Calculated properties

formula	space group	method	remark	formation energy referenced to the P21/m phases of GeSi2N4 and HfSi2N4 [meV atom⁻¹]
HfGeSi4N8	Pm	GFN1-xTB (tight binding)	doubtful: the cell and its end members may not have kept one structure	-90.05